## F-terminated m-HfO₂(-111) (18.3 F nm⁻²), surface Hf atom (bonded to 4 O and 4 F; 2.4 Å below the adsorbate-free surface's top heavy atom) beside reacted AlHMe2 (split into CH3Al (on F) and CH4 (with no bond to the surface)), 0.76 nm⁻² coverage
r²SCAN ΔSCF on r²SCAN+rVV10 geometries results
remark: its lab check passed, but had no case like this; the surface is metastable, as it has a lower form; other products may be lower; less sure, as electrons probably drifted into a level that the hole pulls down; less sure for a transition metal in a compound
XPS chemical shift of Hf 4f7/2 from the substrate component: -0.86 eV
Hf 4f7/2 XPS shift due to final-state effects, measured from the substrate's own peak: -0.71 eV